DFT results

gaseous Dy(C5Me5)2(C5HMe4) (C5HMe4 has SMILES Cc1c(C)c(C)[cH-]c1C), from the P-1 polymorph, 4 formula units per primitive cell by rev-vdW-DF2 → dipole moment magnitude 2.98 D, average Dy–C bond length 2.650 Å
gaseous RuH(hfac)(CO)2, name: dicarbonyl(hexafluoroacetylacetonato)hydridoruthenium by ωB97M-V without VV10//ωB97X-D3(BJ) → permanent electric dipole moment 0.65 D
gaseous IrH2I(PF3)3 by ωB97X-D3(BJ) → magnitude of the dipole moment 2.97 D
gaseous Ta(CH3)3(OH)Cl by ωB97X-D3(BJ) → magnitude of the dipole moment 3.86 D
gaseous S(OEt)2, name: diethoxosulfur by ωB97M-V without VV10//ωB97X-D3(BJ) → permanent electric dipole moment 1.45 D
gaseous Al(OH)Cl2 by ωB97X-D3(BJ) → magnitude of the dipole moment 1.69 D
gaseous Ce(C13H32N3Si2)(hmds)2 (C13H32N3Si2 has SMILES CC(C)N=C([N-]C(C)C)N([Si](C)(C)C)[Si](C)(C)C), from the P21/c polymorph, 4 formula units per primitive cell by rev-vdW-DF2 → dipole moment magnitude 3.48 D, average Ce–N bond length 2.430 Å
gaseous V(SiClF2)Cl3 by ωB97X-D3(BJ) → magnitude of the dipole moment 2.17 D
gaseous Hf(N(CH3)2)2(CH3O)Cp by ωB97X-D3(BJ) → magnitude of the dipole moment 0.80 D
gaseous Ta(CH3O)4Cl by ωB97X-D3(BJ) → magnitude of the dipole moment 2.04 D
gaseous Mo(N(CH3)2)F4 by ωB97X-D3(BJ) → magnitude of the dipole moment 4.20 D
gaseous AlCl2(hmds), name: (bis(trimethylsilyl)amido)dichloroaluminium by ωB97M-V without VV10//ωB97X-D3(BJ) → permanent electric dipole moment 2.80 D